Simulation summary

| crystal | symmetry | case | theory | remark | surface energy [J/m²] |
|---|---|---|---|---|---|
| HgP$_{4}$ | P2$_{1}$/c, No. 14 | (010) face, 7.8 Å thin film | LDA | doubtful: it includes the strain energy of another functional's geometry | 0.81 |
| Ga5P2As3 | R3m | (11-20) surface, 8.0 Å film | PET-OMat-S (machine-learned potential) | - | 0.59 |
| In2Al2N3P | Cm | (010) surface, 7.0 Å film | PBEsol | - | 1.03 |
| IrCoAl$_{2}$ | Fm$\bar{3}$m, No. 225 | (110) face, 12.4 Å thin film | LDA | doubtful: it includes the strain energy of another functional's geometry | 2.48 |
| VNiSi | F$\bar{4}$3m, No. 216 | (110) face, 7.8 Å thin film | PBE | - | 1.92 |
| ordered Mg$_{0.5}$Cd$_{0.5}$Se | R3m, No. 160 | (11$\bar{2}$0) face, 10.8 Å thin film | PBE+D3(BJ) | doubtful: it includes the strain energy of another functional's geometry | 0.60 |
| B2 CsBr | - | (110) face, 15.0 Å thin film | PBEsol | - | 0.15 |
| ordered Sn$_{0.5}$Si$_{0.5}$O$_{2}$ | I4$_{1}$/amd, No. 141 | (110) face, 9.3 Å thin film | rigid-ion Morse (force field) | - | 2.13 |